With PBE, we obtain for orthorhombic RuSc₂Pu (Cmmm) a maximum magnetic moment on an individual atom of 4.84 Bohr magnetons, a saturation magnetization of 0.00 T, a magnitude of the spin polarisation P at the Fermi energy of 0.0 % and a FM stabilisation energy against the most favourable competing order of -24 meV per magnetic atom.
Calculations on trigonal VNa₂S₂F (P-3m1) with r2SCAN yield a maximum magnetic moment on an individual atom of 1.66 Bohr magnetons and a saturation magnetization of 0.00 T.
Calculations on tetragonal MnSr₂SbO₆ (I4/mmm) with r2SCAN yield a maximum magnetic moment on an individual atom of 3.26 Bohr magnetons, a saturation magnetization of 0.37 T and a FM stabilisation energy against the most favourable competing order of 23 meV per magnetic atom.
Calculations on cubic GaFeSc₂ (Fm-3m) with r2SCAN yield a maximum magnetic moment on an individual atom of 2.69 Bohr magnetons, a saturation magnetization of 0.00 T and a magnitude of the spin polarisation P at the Fermi energy of 0.0 %.